Computed values

## WIrO4 (Cmmm)
DFT-PBEsol results
min. optical phonon freq. at Γ (imag. as negative): 113.9 cm⁻¹

## Zn5S4Te (I-4m2)
DFT-PBEsol results
min. optical phonon freq. at Γ (imag. as negative): 48.38 cm⁻¹